Simulation summary

[DFT (r2SCAN)] a-InGaZnO4 (cooling rate 3 K/ps), O atom (bonded to 2 In, 1 Ga and 1 Zn; 3.84 Å from the defect) at an O vacancy (charge +2; the missing O was bonded to 2 In and 2 Ga; nearest metals Ga at 2.0 Å, Ga at 2.3 Å, In at 2.5 Å, In at 2.5 Å and Ga at 3.0 Å) (remark: not checked against measurements; a learned potential made the glass; without the cell's charged background, about 0.2 eV higher per unit of positive charge; with the core hole its sign may differ): initial-state O 1s binding-energy shift (relative to its element's mean in the defect-free film) = 0.00 eV, initial-state O 1s binding-energy shift (relative to the same atom without the defect) = 0.08 eV
[hybrid DFT (HSE06)] α-quartz germanium dioxide, F(O), charge 0, spin 1/2, about C1 symmetry, nucleus: O with 2 Ge at 1.73 to 1.78 Å, 1.78 Å from the atom with the most spin (remark: this charge is never the stable one): net p spin on the atom (in its PAW sphere) = 0.064 electrons
[scalar-relativistic r²SCAN] single gas-phase pair of neutral F and Xe atoms, positive sign corresponds to δ+ on Xe, lowest electronic state obtained: dipole moment (1.1 Å apart) = -0.73 D, dipole moment (1.2 Å apart) = -0.93 D, dipole moment (1.3 Å apart) = -0.94 D, dipole moment (1.4 Å apart) = -0.75 D, dipole moment (1.5 Å apart) = -0.35 D, dipole moment (1.6 Å apart) = 0.19 D
[ωB97M(2)//PBE0-D3(BJ)] gas-phase reaction TaF4(NEtMe) → TaF4 + NEtMe (remark: not checked against measurements): bond dissociation enthalpy at 298 K = 367.3 kJ/mol
[DFT (r2SCAN)] diffusion of the Ni self-interstitial along the coincidence interface of NiAl(110) with bcc Ta(110), matched at 2:3 surface cells, rotated by 0°, Ta strained by 0.1% and 0.1% (remark: this method missed its lab check; an idealized interface): segregation energy from the same defect in bulk NiAl (negative if bound) = -3.14 eV
[r²SCAN-D4//ωB97X-D3(BJ)] F-loss channel forming Sn(OH)2⁻ in DEA to gaseous SnF(OH)2 (remark: not checked against measurements): thermochemical threshold energy at 0 K = 2.47 eV
[DFT-PBEsol] wurtzite AlN with 8.33% B on the cation sublattice, the B atoms filling neighboring basal planes in turn, no external stress, supercell composition Al44B4N48, one polar domain (remark: not checked against measurements): elastic constant C11 = 377 GPa, elastic constant C12 = 134 GPa, elastic constant C13 = 112 GPa, elastic constant C33 = 367 GPa, elastic constant C44 = 114 GPa
[DFT (r2SCAN)] L10 TiAl(111) with a flat, clean surface, smallest surface unit cell (remark: not checked against measurements): fraction of electrons reflected into another band = 0.03
[scalar-relativistic r²SCAN] single gas-phase pair of neutral Rb and Sr atoms, state: lowest found, ratio: interaction energy / unscreened nuclear repulsion energy (remark: not checked against measurements): screening function (0.3 Å apart) = 0.132, screening function (0.35 Å apart) = 0.103, screening function (0.4 Å apart) = 0.0822, screening function (0.45 Å apart) = 0.0672, screening function (0.5 Å apart) = 0.0551, screening function (0.6 Å apart) = 0.0356
[PBEsol on r²SCAN geometries] HfN (hafnium nitride) (Fm-3m), silver diffusion by exchange with a vacancy, Hf-site substitutional–vacancy pair, vacancy also on the Hf site (remark: the same calculation in r2SCAN missed its lab check): activation energy of diffusion at a fixed vacancy concentration = 3.65 eV
[HSE06 on r²SCAN geometries] amorphous oxide with a metal composition of In:Ga:Zn = 5:1:6, O atom (bonded to 2 In and 2 Zn; 3.16 Å from the defect) at an O vacancy (charge +2; the missing O was bonded to 3 In and 1 Zn; nearest metals In at 2.4 Å, In at 2.5 Å, Zn at 2.7 Å, In at 2.9 Å and Zn at 3.1 Å) (remark: such values missed their lab check; a learned potential made the glass): quadrupole coupling C_Q of ¹⁷O = -3.38 MHz
[transition-state theory on HSE06-D3(BJ)//r²SCAN+rVV10] a-Si3N4 slab terminated by NH2 (4.3 nm⁻²) and NH (4.3 nm⁻²), reaction N-H* + HfCl4 → N-HfCl3* + HCl at a full inhibitor layer of hexafluoroacetylacetone (enol) (bound by Hhfac + NH2* → C5HO2F6* + NH3; 1.7 per nm²), A = 1.16 nm², P = 10 Pa (remark: not checked against measurements; its edge-sharing tetrahedra may be unusually reactive; one patch of a glass that a learned potential made; the slab has a lower form; with estimated vibrations): log10 of the net rate per site in s⁻¹, ignoring competing reactions (150 °C) = -12.3, log10 of the net rate per site in s⁻¹, ignoring competing reactions (250 °C) = -10.3, log10 of the net rate per site in s⁻¹, ignoring competing reactions (350 °C) = -8.9